- an O vacancy near the interface of amorphous Al2O3 on bixbyite In2O3(001), 0.0 Å into the bixbyite In2O3 from interface 1, at a site bonded to 1 Al + 2 In: hybrid DFT (HSE06) (remark: one site in one model; one charge is only metastable; not converged with the cell's size; this method missed its lab check) transition level above valence band of bixbyite In2O3 (+2/+1) 2.65 eV, transition level below conduction band of bixbyite In2O3 (+2/+1) -0.05 eV, transition level above valence band of amorphous Al2O3 (+2/+1) 2.82 eV, transition level below conduction band of amorphous Al2O3 (+2/+1) 2.61 eV